With PBEsol, we obtain for N₅TaY₄(110) (I4, no. 79) (5.3 Å thin film) a surface formation energy of 1.93 J/m2.
With r²SCAN, we obtain for Co₅Fe₂Ti(100) (I4/mmm, no. 139) (9.6 Å thin film) (remark: doubtful) a surface formation energy of 2.40 J/m2.
Calculations on the (111) surface of VPd3 (Pm-3m) (8.9 Å film) with r²SCAN+rVV10 yield a surface formation energy of 1.95 J/m2.
With PBEsol, we obtain for BaRb₂Se₄Sn₂(010) (C2/m, no. 12) (8.5 Å thin film) a surface formation energy of 0.28 J/m2.
Calculations on Co₃Si(100) (Pmmn, no. 59) (5.9 Å thin film) with PET-OMat-S (machine-learned potential) yield a surface formation energy of 1.88 J/m2.
Calculations on AuCu₂Hf₃Zn₃(101̄0) (P6̄2m, no. 189) (12.0 Å thin film) with r²SCAN yield a surface formation energy of 2.35 J/m2.
With LDA, we obtain for AsRuSe(001) (P2₁/c, no. 14) (8.5 Å thin film) (remark: doubtful: it includes the strain energy of another functional's geometry) a surface formation energy of 1.11 J/m2.
Calculations on the (110) surface of NbW2Mo4 (Fmmm) (5.1 Å film) with PBEsol yield a surface formation energy of 3.34 J/m2.
Calculations on the (100) surface of AlSb (P42/mnm) (18.7 Å film) with HSE06 (remark: doubtful: it includes the strain energy of another functional's geometry) yield a surface formation energy of 0.50 J/m2.
With MS-PBEl, we obtain for CuLaMgZn(110) (F4̄3m, no. 216) (4.9 Å thin film) (remark: doubtful: it includes the strain energy of another functional's geometry) a surface formation energy of 0.89 J/m2.
With r²SCAN, we obtain for BaCa₂Mg(110) (P4/mmm, no. 123) (5.5 Å thin film) a surface formation energy of 0.43 J/m2.
With r²SCAN, we obtain for Na₂O₄PTl(100) (I4̄2m, no. 121) (11.2 Å thin film) a surface formation energy of 0.55 J/m2.
With HSE06, we obtain for the (11-20) surface of Sc3S2 (R-3m) (7.1 Å film) (remark: doubtful: it includes the strain energy of another functional's geometry) a surface formation energy of 1.18 J/m2.
Calculations on Al₄Ir₃(0001) (R3̄m, no. 166) (20.2 Å thin film) with HSE06 (remark: doubtful: it includes the strain energy of another functional's geometry) yield a surface formation energy of 1.71 J/m2.
With HISS, we obtain for Bi₂Ni(001) (Pa3̄, no. 205) (9.7 Å thin film) (remark: doubtful: it includes the strain energy of another functional's geometry) a surface formation energy of 0.34 J/m2.
Calculations on Ca₃Ga₃GePd₂(101̄0) (P6̄2m, no. 189) (18.8 Å thin film) with r²SCAN+SOC (remark: doubtful: it includes the strain energy of another functional's geometry) yield a surface formation energy of 0.97 J/m2.